We ran vdW-DF-C09 on SrZrO₂ [R3m, #160] and found that its formation enthalpy is -2.67 eV/atom.